DFT results

Calculations on a (110) film of TiVCoAl (about 8 Å thick, with Zn for the outermost Al) with r2SCAN (remark: doubtful) yield a D(E) averaged from about 0.2 eV below to about 0.2 eV above EF of 0.559 states/eV per atom, a spin polarisation near the Fermi level of 54.75 % and a largest atomic spin magnetic moment of 1.870 Bohr magnetons. Calculations on an O-on-C substitution (O_C) (next to 6 V) in trigonal Nb5V3C3N5 (space group P3m1, #156) (doped with 11.1% oxygen) with SG4 yield a D(E) averaged from about 0.4 eV below to about 0.4 eV above EF of 0.456 states/eV per atom.